DFT results

1. amorphous Al2O3 with 7.2 OH groups/nm², surface Al atom (bonded to 5 O, and to Cl of the adsorbate; 2.0 Å below the adsorbate-free surface's top heavy atom) beside intact adsorbed ZrCl4, coverage = 0.90/nm2: PBEsol ΔSCF on r2SCAN+rVV10 geometries (remark: its lab check passed, but had no case like this; one small patch, and a learned potential made the glass; the surface is metastable, as it has a lower form; a bond of the surface opens) Al 2p3/2 binding energy shift relative to the substrate peak 0.53 eV
2. bare RuAl(110), surface Al atom (bonded to 6 Ru and 4 Al, and to C of the adsorbate; level with the adsorbate-free surface's top heavy atom) beside reacted Pt(MeCp)Me3 (split into C8H12Pt (on Al and Ru), CH3 (on Al and Ru) and H (on Ru)), coverage 1.00 per nm²: PBEsol ΔSCF on r2SCAN+rVV10 geometries (remark: its lab check passed, but had no case like this; other products may be lower) Al 2p3/2 binding energy shift relative to the substrate peak 0.58 eV
3. clean NiAl(110) slab, surface Al atom (bonded to 8 Ni and 6 Al; 2.1 Å below the surface's top heavy atom; one of 8 alike): RPBE ΔSCF on r2SCAN+rVV10 geometries (remark: its lab check passed, but had no case like this) Al 2p3/2 binding energy shift relative to the substrate peak -0.15 eV
4. α-quartz SiO2(0001) with 9.7 geminal silanols per nm², Al atom (bonded to 3 Cl, and to O of the surface) of intact adsorbed AlCl3, coverage 0.70 per nm²: HSE06 ΔSCF on r2SCAN+rVV10 geometries (remark: not checked against measurements) aluminum 2p3/2 core-electron binding energy shift (ΔCEBE) from Al bonded to 3 Cl in gaseous AlCl3 -1.83 eV
5. AlN(0001) with a 3:4 ratio of adsorbed F to top-layer Al, Al atom (in AlCl2; bonded to 2 Cl, and to 2 F of the surface) of reacted AlCl3 (split into AlCl2 (on Al and F) and Cl (on Al)), coverage = 1.00/nm2: HSE06 ΔSCF on r2SCAN+rVV10 geometries (remark: its lab check passed, but had no case like this; the slab has an unscreened polarization field; the slab's own field lowers the top's lines by roughly 0.55 eV against the substrate's; other products may be lower) Al 2p3/2 binding energy shift relative to the substrate peak 2.53 eV